{"formula": "IrK₂CsO₄", "sg": "#139", "xc": "r²SCAN", "effective mass of electrons [m0]": 1.80}
{"formula": "Na₃B₃O₇H₂", "sg": "#62", "xc": "r²SCAN", "heat of formation [eV atom⁻¹]": -2.18}
{"formula": "Al₂InIr₃", "sg": "#123", "case": "193Ir Mössbauer resonance", "xc": "r²SCAN", "mean IS (vs. metallic Ir) [mm/s]": -0.72}
{"formula": "InAuAgLa", "sg": "#216", "xc": "r²SCAN", "heat of formation [eV atom⁻¹]": -0.59}
{"formula": "PbTl₃Cs₂", "sg": "#15", "xc": "r²SCAN", "avg. Bader vol. (Cs) [Å³]": 44.8, "avg. Bader vol. (Tl) [Å³]": 43.3, "avg. Bader vol. (Pb) [Å³]": 44.8}
{"formula": "YLa₅Se₆", "sg": "#12", "xc": "r2SCAN+rVV10", "remark": "metallic, and in good metals electrons carry most of the heat", "ratio of bulk to shear moduli (K/G)": 2.25, "longitudinal sound velocity [km s⁻¹]": 4.40, "transverse sound velocity [km s⁻¹]": 2.32, "average speed of sound [km s⁻¹]": 2.60, "Θ_D [K]": 257, "glass limit of κ_lat [W/(m·K)]": 0.55}
{"formula": "Pt₃LaSi", "sg": "#99", "xc": "r²SCAN", "volume per atom [A^3/atom]": 18.7}
{"formula": "ordered In₀.₅Al₀.₅F₂", "sg": "#140", "xc": "r²SCAN", "pressure coefficient of the band gap dE_g/dP [meV/GPa]": -17.7, "computed ∂E_g/∂(ln V) [eV]": 0.97, "computed direct-gap volume deformation potential a_V [eV]": 1.56, "bulk modulus (K) [GPa]": 55.0}
{"formula": "RbKGa3", "sg": "I4/mmm", "xc": "r²SCAN", "average net Bader charge per Rb atom [e]": 0.70, "average net Bader charge per K atom [e]": 0.73, "average net Bader charge per Ga atom [e]": -0.48}
{"formula": "AlGaAg₂Y₄", "sg": "#166", "xc": "r²SCAN", "imaginary part of the interband dielectric function at 3 eV": 11, "imaginary part of the interband dielectric function at 5 eV": 4.2}
{"formula": "MnVNb", "sg": "#74", "xc": "r²SCAN", "volume per atom [A^3/atom]": 14.5}
{"formula": "Ru₂CaSiC", "sg": "#63", "xc": "r²SCAN", "shear elastic modulus [GPa]": 62.7, "Young's modulus of elasticity [GPa]": 167, "Poisson ratio (ν)": 0.33, "ρ_calc [g/cc]": 6.21, "bulk modulus (K) [GPa]": 164, "universal anisotropy": 0.79}
{"formula": "ScRbHBP₂O₉", "sg": "#2", "xc": "r2SCAN shifted to the HSE06 gap", "direct absorption edge (α = 1 μm⁻¹) [eV]": 7.21, "computed absorption onset relative to the band gap [eV]": 0.14, "direct absorption edge (α = 10 μm⁻¹) [eV]": 7.32, "589 nm absorption coefficient due to k-conserving transitions [per μm]": 0.00, "limiting efficiency of a 0.5-micrometre-thick solar cell based on the direct absorption spectrum [%]": 0.0}
{"formula": "Bi₂YO₄Te", "sg": "#123", "xc": "r²SCAN", "avg. Bader vol. (Y) [Å³]": 12.0, "avg. Bader vol. (Bi) [Å³]": 21.2, "avg. Bader vol. (O) [Å³]": 13.4, "avg. Bader vol. (Te) [Å³]": 42.7}
{"formula": "C₁₄H₁₆N₂", "sg": "#14", "xc": "r2SCAN + spin-orbit coupling", "hole-band spin splitting [meV]": 0.00, "valence-band spin-splitting coefficient α [eV Å]": 0.00, "magnitude of the conduction-band spin splitting [meV]": 0.00, "SOC-induced spin-splitting parameter α (conduction band) [eV Å]": 0.00}
{"formula": "C₄H₆ON₂S₂", "sg": "#2", "xc": "HSE", "computed minimum direct energy gap [eV]": 3.74, "computed E_g (with SOC) [eV]": 3.74}